Calculated properties

| Crystal | Space group | Method | Remark | Result | observed |
|---|---|---|---|---|---|
| V3Te4 | C2/m | r²SCAN+rVV10 | the magnetic order is undecided | net spin moment 0.00 μB per atom | - |
| W7Sb4S14 | P-3 | DD-r²SCANH with spin-orbit coupling | - | calculated bandgap 0.99 eV | - |
| NaSbSe2 | R-3m | DD-r²SCANH with spin-orbit coupling | - | calculated bandgap 1.20 eV | NaSbSe2 (Fm-3m): band gap 1.3 eV (298 K, approximate) |
| IrLi2B2 | P4/mbm | r2SCAN | - | density 7.07 g/cm^3; ΔE vs. competing phases 456 meV per atom; E_coh per atom 4.52 eV atom⁻¹; density of states at the Fermi level 0.36 per eV per atom | - |
| Zn2Sr3As2S2 | C2/c | r²SCAN+rVV10 | - | net spin moment 0.00 μB per atom | - |
| TiHfC2 | R-3m | r2SCAN | - | E_f -0.99 eV atom⁻¹ | - |
| Zr12Sn2TaMoO32 | Fmm2 | r2SCAN | - | density 6.39 g/cm^3; ΔE vs. competing phases 72 meV per atom; E_coh per atom 7.03 eV atom⁻¹ | - |
| SrSc3O5 | Cmcm | r2SCAN | - | shear modulus 88 GPa; Young modulus 222 GPa | - |